First-principles data

PSI (C2/m, no. 12) / HSE06+D3(BJ) / volume per atom: 23.9 A^3/atom
BaAg2HfSeS3 (P1, no. 1) / rev-vdW-DF2 / mixing enthalpy with respect to I222 BaAg2HfSe4 and I222 BaAg2HfS4: 2.001 meV per atom
PtPdSi4 (P4/mmm, no. 123), P = 15 GPa / MACE-MPA-0 (machine-learned potential) (remark: doubtful: it relaxed to a cell whose proportions differ from the given one's by over 8%; without LO-TO splitting) / maximum zone-center phonon frequency (no LO-TO splitting): 343 cm⁻¹
SnGe5Se5Te (P3m1, no. 156), P = 1 GPa / HSE / volume per atom: 24.0 A^3/atom
SrAl2C2 (P-3m1, no. 164) / GGA-PBEsol / C13: 48.59 GPa / C33: 255.9 GPa / C44: 100.2 GPa / Poisson's ratio (Hill): 0.165 / longitudinal acoustic velocity (polycrystalline average): 8.142 km/s / polycrystalline transverse sound velocity: 5.159 km/s
iron(III) niobate (F222, no. 22) / rev-vdW-DF2 / total magnetic moment per atom: 0.00 μ_B/atom
Al3Ga2PAs4 (Imm2, no. 44), P = 0.5 GPa / GGA-PBEsol (remark: without LO-TO splitting) / maximum zone-center phonon frequency (no LO-TO splitting): 418 cm⁻¹
YInGa (P3m1, no. 156), at the lattice parameters of LaInGa / HSE / average DOS within approximately ±0.2 eV of the Fermi level: 0.362 states/eV per atom / average Fermi velocity: 6.851 10⁵ m/s
Ti2MoWGe4Si4 (C222, no. 21) / HSE / longitudinal acoustic velocity (polycrystalline average): 6.547 km/s / polycrystalline transverse sound velocity: 3.974 km/s / θ_D^el: 536.5 K
KRbMg3GeP4 (P2, no. 3), uniaxial strain ε = +1.2% along [001] / HSE / cell parameter a: 5.969 Å / b-axis length: 5.979 Å / lattice parameter c: 7.747 Å / ρ_calc: 2.557 g/cm^3 / mean nearest-neighbour (NN) spacing: 2.681 Å / shortest P–neighbor distance in the first coordination shell: 2.398 Å
Mn2AlB2 MAB phase (Cmmm), +2% biaxial strain in the (001) plane / r2SCAN+rVV10 / total magnetic moment per atom: 0.21 μ_B/atom
Sr2Zn (I4/mmm) / LDA / volume per atom: 33.5 A^3/atom